Computed values

r2SCAN+rVV10 gives TaPd2Se4 (space group Pnma) a density of 7.89 g/cm³, an energy above competing phases of 33 meV/atom, a cohesive energy of 4.63 eV/atom and a states at Fermi level of 0.08 per eV per atom.
r2SCAN+rVV10 predicts that CrTeI (space group I41md) has a density of 5.78 g/cm³, an energy above competing phases of 6 meV/atom and a cohesive energy of 3.11 eV/atom.